Q: What does r²SCAN give for an O atom (bonded to 1 In, 1 Ga and 1 Zn; 2.85 Å from the defect) at an O vacancy holding one H (charge -1; as H on metal; the missing O was bonded to 1 In, 1 Ga and 1 Zn; nearest metals In at 1.7 Å, Zn at 1.8 Å, Ga at 2.3 Å, In at 3.7 Å and In at 4.2 Å) in a-InGaZnO4 at a low density of 4.75 g/cm³ (remark: such values missed their lab check; a learned potential made the glass; metals trap two of the electrons, and in HSE06 such forms are almost never as stable as charge +1)?
A: The nuclear quadrupole coupling constant C_Q of ¹⁷O is 3.94 MHz and the ηQ is 0.65.